[r²SCAN+rVV10] RbAgZnTe2 (Cmme, orthorhombic): tellurium 5s occupation number per atom = 1.9, DOS-weighted average of E − E_VBM over occupied Te 5s states = -10.70 eV, tellurium 5p occupation number per atom = 5.0, DOS-weighted average of E − E_VBM over occupied Te 5p states = -1.96 eV
[HSE06] Rb2TlUTe4 (P2/m, monoclinic): theoretical band gap = 0.00 eV
[r²SCAN+rVV10] CaSeBr (C2/m): E_form = -1.90 eV per atom
[r²SCAN] La2Ni4Ga3Ge (P-4m2, tetragonal): cell volume per atom = 17.3 Å^3/atom
[r²SCAN+rVV10] Fr2Li3I5 (C2/m, monoclinic): E above hull = 5 meV/atom, theoretical density = 4.69 g/cm^3, DFT+SOC formation energy = -1.499 eV per atom
[r²SCAN] Co2TiGa (Fm-3m): CIELAB lightness L* = 76, redness (a*) = 0.00, b* (CIELAB color) = -3, C* (CIELAB color) = 3
[r²SCAN+U+rVV10] C10H26Co3N4O20P4 (P-1, triclinic): cell volume per atom = 8.7 Å^3/atom
[r²SCAN] YSi3N5 (P212121): average Bader volume of Y = 14.1 Å3, average Bader volume of Si = 3.1 Å3, average Bader volume of N = 15.7 Å3
[r²SCAN] Ta4NbMo3 (Pmmm, orthorhombic): average net Bader charge per Ta atom = 0.41 e, average net Bader charge per Nb atom = 0.18 e, average net Bader charge per Mo atom = -0.60 e
[HSE06] K2HgAcF8 (P-1, triclinic): theoretical lowest direct bandgap = 2.38 eV, theoretical band gap including spin-orbit coupling = 2.12 eV
[r²SCAN+rVV10] C12H16Br2N4NiO4 (P2_1/c, monoclinic): E_form = -0.39 eV per atom
[r²SCAN] TaV5Mo4 (P4/mmm): tantalum 5d occupation number per atom = 4.1, band center ε_5d − EF of occupied Ta states = -1.88 eV, vanadium 3d occupation number per atom = 3.9, band center ε_3d − EF of occupied V states = -1.53 eV, molybdenum 4d occupation number per atom = 5.4, band center ε_4d − EF of occupied Mo states = -2.12 eV
[r²SCAN] Mg6CuGa (I4/mmm, tetragonal): E_form = -0.03 eV per atom
[r²SCAN] Sc5TiGa6 (C2/m, monoclinic): shortest Ti–Ga distance = 2.85 Å, shortest Sc–Ga distance = 2.88 Å
[r²SCAN+rVV10 shifted to the HSE06 gap] BaAuCmSe3 (Cmcm): theoretical excess of the optical onset over the energy gap = 0.27 eV, direct optical absorption onset E_onset at 10 μm⁻¹ = 2.94 eV, α_direct at λ = 589 nm = 0.00 per μm, photovoltaic efficiency limit of a 0.5 μm film from direct optical transitions = 14.8 %
[r²SCAN] KCoRhSe3 (P21/m): selenium 4p occupation number per atom = 4.6, DOS-weighted average of E − E_VBM over occupied Se 4p states = -3.26 eV
[r²SCAN] Pt2ZrAl (Pnma, orthorhombic): ħω_p (intraband, unscreened) = 2.14 eV, lowest principal unscreened plasma frequency = 1.98 eV, lowest plasmon excitation energy = 15.32 eV, opaque-surface solar absorptance α_sol = 47 %, luminous transmittance T_lum for a 10 nm thin film = 22 %, width of the hyperbolic region = 0.00 eV
[r²SCAN] La2CuAu (P21/m): D(EF) = 0.65 per eV per atom
[r²SCAN] MnPt6Ge (P4/mmm): manganese 3d occupation number per atom = 5.5, band center ε_3d − EF of occupied Mn states = -2.74 eV, platinum 5d occupation number per atom = 9.0, band center ε_5d − EF of occupied Pt states = -3.47 eV, germanium 4s occupation number per atom = 1.6, band center ε_4s − EF of occupied Ge states = -8.66 eV
[r²SCAN+rVV10] aurivilliusite (Hg2OI): mercury 5d occupation number per atom = 9.9, DOS-weighted average of E − E_VBM over occupied Hg 5d states = -5.95 eV, oxygen 2p occupation number per atom = 5.1, DOS-weighted average of E − E_VBM over occupied O 2p states = -3.41 eV, iodine 5p occupation number per atom = 5.6, DOS-weighted average of E − E_VBM over occupied I 5p states = -1.50 eV
[r²SCAN] Sr2Ag2Au4Al (I4/mmm, tetragonal): width of the hyperbolic region = 0.00 eV, avg. Im ε_inter for λ from 800 to 2500 nm = 29
[r²SCAN] Sc4CuAu3 (R-3m, rhombohedral): Sc-3d N(EF) per eV per Sc atom = 0.74, Cu-3d N(EF) per eV per Cu atom = 0.10, Au-5d N(EF) per eV per Au atom = 0.087
[r²SCAN + spin-orbit coupling] K2ZnPt2O6 (C2/m, monoclinic): SOC-induced valence-band spin splitting = 0.00 meV, coefficient α of the SOC-induced valence-band spin splitting = 0.00 eV Å, spin splitting of the conduction band = 0.00 meV, spin-splitting coefficient αCB = 0.00 eV Å
[r²SCAN] YbPdTl (P-62m, hexagonal) (remark: metallic, and in good metals electrons carry most of the heat): Pugh's ductility index (B/G) = 2.82, vl = 3.02 km s⁻¹, transverse elastic wave velocity vt = 1.48 km s⁻¹, mean sound speed = 1.66 km s⁻¹, Debye temperature TD = 176 K, minimum lattice thermal conductivity κ_min = 0.42 W m⁻¹ K⁻¹
[r²SCAN] Y2PtGa2 (C2/m, monoclinic): average Bader volume of Y = 16.4 Å3, average Bader volume of Pt = 27.7 Å3, average Bader volume of Ga = 23.1 Å3
[r²SCAN] Pd3SnSb2 (P2_1/m, monoclinic): imaginary part of the dielectric constant due to interband transitions at 3 eV = 11, imaginary part of the dielectric constant due to interband transitions at 5 eV = 7.1
[r²SCAN] Nd3Si2O8Cl (Pnma, orthorhombic): C44 = 48.3 GPa, C55 = 62.2 GPa, C66 = 22.4 GPa
[r²SCAN+rVV10] La3As2O (Pnma, orthorhombic): average net Bader charge per La atom = 1.66 e, average net Bader charge per As atom = -1.80 e, average net Bader charge per O atom = -1.37 e
[r²SCAN+rVV10] RbLuMgS3 (Cmcm, orthorhombic): effective hole mass parallel to b = 1.4 m_0, a-axis hole mass mh,a = 2.0 m_0, mh* (∥ c) = 11 m_0
[r²SCAN] LaFeAl4 (P2_1/m, monoclinic): magnetization M = 0.00 Bohr magnetons per atom
[r²SCAN+U] TiTa2O6 (C2/m, monoclinic): electron effective mass in a direction tilted 18 degrees from the c axis = 0.78 m_0, electron effective mass m* along a direction tilted 18° from the reciprocal axis a* = 1.8 m_0, electron effective mass along [010] = 2.1 m_0
[r²SCAN] ScNb3C4 (Cmmm, orthorhombic): plasma frequency ωp = 5.13 eV, rms band velocity at the Fermi level = 6.33 ×10⁵ m/s, product of resistivity and mean free path = 12.4 ×10⁻¹⁶ Ω m², ħω_p,min = 4.84 eV, maximum Drude plasma frequency = 5.27 eV, ρλ product along the best axis = 11.4 ×10⁻¹⁶ Ω m²